Calculated properties

[PBEsol+D3] BiSbTe3, two-dimensional crystal: me* = 0.09 m₀